DFT results

DD-PBE0 on HSE06 geometries gives P incorporated on the Ge sublattice adjacent to a Si vacancy in zincblende GeSi (an ordered alloy, charge -1, spin 1, about C3v symmetry, nucleus: Si with 4 Ge at 2.40 to 2.43 Å, 2.43 Å from the atom with the most spin, mean of 6 alike) (remark: the ground state is unsure; the isotropic part lacks core polarization) an isotropic ²⁹Si hyperfine coupling a of -15.2 MHz and an axial ²⁹Si hyperfine coupling b (A∥ = a + 2b) of -3.11 MHz.
PBEsol on rescaled r²SCAN geometries predicts that a freestanding 0.46-nm-thick (111)-oriented thin film of molybdenum (space group Im-3m) (5 atomic layers, 300 K, current along [1-21]) (remark: not checked against measurements; very sensitive to the Fermi level) has a ballistic conductance per width of 1.73 G₀/nm, a ballistic conductance per cross-sectional area of 0.296 ×10¹⁵ S/m², a ratio to the bulk's ballistic conductance per area of 0.231 and a ratio to the bulk's conductivity (at the same constant relaxation time) of 0.0861.
transition-state theory on optB88-vdW//r²SCAN+rVV10 predicts that the reaction [C4H9S]* + CoCp2 → C5H5* + [C4H9S]Co(C5H5) (CoCp2 = bis(cyclopentadienyl)cobalt) at a full inhibitor layer of butanethiol (bound by BuSH → C4H9S* + ½ H2; 6.1 per nm²), less one molecule per cell, on bare Cu(111) (1.48 nm² cell, gas at 10 Pa) (remark: not checked against measurements; a lower path may exist; an inhibitor lifts off the surface, over an unknown barrier; an unconfirmed saddle; the separated products may be too high; with estimated vibrations) has a log10 of the net rate per site in s⁻¹, ignoring competing reactions (150 °C) of -25.0, a log10 of the net rate per site in s⁻¹, ignoring competing reactions (250 °C) of -20.4 and a log10 of the net rate per site in s⁻¹, ignoring competing reactions (350 °C) of -17.3.
RPBE//r²SCAN+rVV10 gives the removal of one surface atom as IrH(g) on H-covered Ir(111) at a coverage of 7.9 H atoms/nm², starting from the clean surface (0.76 nm² cell) (remark: not checked against measurements; an upper bound) a removal energy (at the easiest site found, with any ligands taken from the surface) of 6.72 eV.
HSE06 on r²SCAN geometries predicts that an In atom (neighbours O at 2.09, 2.14, 2.18, 2.26 and 2.31 Å; nearest metal Ga at 3.18 Å; 2.24 Å from the defect) at an O vacancy (charge +1; the missing O was bonded to 2 In and 1 Ga; nearest metals Ga at 1.8 Å, In at 2.2 Å, In at 2.6 Å, In at 3.2 Å and In at 3.4 Å) in amorphous ternary oxide containing indium and gallium in a mole ratio of 2 to 1 (remark: not checked against measurements; a learned potential made the glass; it may ionize in a larger cell; this method's Ga and In couplings were 30 to 70% too small in two measured radicals; the isotropic part lacks core polarization; this form is never the stable one in HSE06) has an isotropic ¹¹⁵In hyperfine coupling of 878 MHz, a principal ¹¹⁵In hyperfine value (smallest in size) of 847 MHz, a principal ¹¹⁵In hyperfine value (middle in size) of 850 MHz and a principal ¹¹⁵In hyperfine value (largest in size) of 937 MHz.
HSE06 on r²SCAN geometries gives an O atom (bonded to 1 In, 1 Ga and 1 Zn; 2.63 Å from the defect) at interstitial H (charge +1; as a hydroxyl; nearest metals Ga at 2.4 Å, Zn at 2.5 Å, In at 2.9 Å, Zn at 2.9 Å and Zn at 3.0 Å) in amorphous InGaZnO<sub>4</sub> with a low mass density of 5.24 g cm⁻³ (remark: such values missed their lab check; a learned potential made the glass; includes a lasting rearrangement of the glass; the sign means little, as η is near 1) a quadrupole coupling C_Q of ¹⁷O of -5.41 MHz.
r²SCAN on HSE06 geometries gives P incorporated on the Si sublattice adjacent to H at an interstitial site in β-silicon nitride (space group P6<sub>3</sub>/m) (charge +1, spin 1/2, about C1 symmetry, nucleus: N with 3 Si at 1.73 to 1.75 Å, 2.75 Å from the atom with the most spin) (remark: this charge is never the stable one; in a test radical the isotropic part was over 25% off the all-electron value) an isotropic ¹⁴N hyperfine coupling a of 1.08 MHz and an axial ¹⁴N hyperfine coupling b (A∥ = a + 2b) of 0.92 MHz.
r²SCAN+rVV10 + spin-orbit coupling predicts that a double N substitution at adjacent upper and lower Se sites of an isolated 2H-WSe<sub>2</sub> monolayer (remark: such values missed their lab check) has a transition level above valence band (0/-1) of 0.75 eV, a transition level below conduction band (0/-1) of 0.66 eV, a transition level relative to the vacuum level (0/-1) of -4.34 eV, a transition level above valence band (-1/-2) of 1.24 eV, a transition level below conduction band (-1/-2) of 0.17 eV and a transition level relative to the vacuum level (-1/-2) of -3.85 eV.